{"compound": "gaseous Ni(C2Me2)(CO)2", "system": "name: (2-butyne)dicarbonylnickel", "method": "ωB97X-D3(BJ)", "distance from the Ni centre to the nearest ligand C atom [Å]": 1.797, "longest Ni(center)–C(ligand) distance [Å]": 1.928, "∠C–Ni–C [deg]": 113, "smallest C-Ni-C2Me2 angle [degrees]": 123, "largest C-Ni-C2Me2 angle [degrees]": 124}
{"compound": "gaseous Ni(CO)3(OH2)", "system": "name: aquatricarbonylnickel", "method": "ωB97X-D3(BJ)", "distance from the Ni centre to the nearest ligand C atom [Å]": 1.801, "longest Ni(center)–C(ligand) distance [Å]": 1.808, "distance from the nickel centre to a ligand oxygen atom [Å]": 2.283, "smallest angle between two Ni–C bonds at the same Ni atom [deg]": 114, "θ_max(C–Ni–C) [deg]": 115, "minimum bond angle θ(C–Ni–O) [deg]": 103}
{"compound": "gaseous Ni(MeCp)H⁺", "system": "doublet, cation of: hydrido(methylcyclopentadienyl)nickel", "method": "ωB97X-D3(BJ)", "distance from the Ni centre to the nearest ligand C atom [Å]": 2.023, "longest Ni(center)–C(ligand) distance [Å]": 2.173, "distance from the nickel centre to a ligand hydrogen atom [Å]": 1.462, "H-Ni-MeCp angle [degrees]": 118}
{"compound": "gaseous NiCpH⁻", "system": "doublet, anion of: (cyclopentadienyl)hydridonickel", "method": "ωB97X-D3(BJ)", "distance from the Ni centre to the nearest ligand C atom [Å]": 2.134, "longest Ni(center)–C(ligand) distance [Å]": 2.528, "distance from the nickel centre to a ligand hydrogen atom [Å]": 1.582, "Cp–Ni–H bond angle [deg]": 158}
{"compound": "gaseous Ni(EtCp)H⁻", "system": "doublet, anion of: (ethylcyclopentadienyl)hydridonickel", "method": "ωB97X-D3(BJ)", "distance from the Ni centre to the nearest ligand C atom [Å]": 2.128, "longest Ni(center)–C(ligand) distance [Å]": 2.562, "distance from the nickel centre to a ligand hydrogen atom [Å]": 1.581, "EtCp-Ni-H angle [degrees]": 156}
{"compound": "gaseous Ni(allyl)2", "method": "PBE0-D3(BJ)", "shortest centre–ligand Ni–C bond length [Å]": 1.957, "longest Ni-C bond length, centre to ligand [Å]": 1.997, "IAO charge on the central Ni [e]": 0.78, "q(Ni) of the central atom from Bader analysis [e]": 0.54}
{"compound": "gaseous NiCp(OH)⁻", "system": "doublet, anion of: (cyclopentadienyl)(hydroxo)nickel", "method": "ωB97X-D3(BJ)", "distance from the Ni centre to the nearest ligand C atom [Å]": 2.063, "longest Ni(center)–C(ligand) distance [Å]": 2.743, "nickel–oxygen distance [Å]": 1.849, "Cp–Ni–O bond angle [deg]": 159}